Computed values

XeF2 adsorbed on the clean Co(0001) surface, coverage 1.19 per nm², reacted: split into Xe (unbound) and 2 × F (on Co), 2 Xe-F bonds opened / r2SCAN+rVV10 / shortest bond from adsorbate F to surface Co: 2.00 Å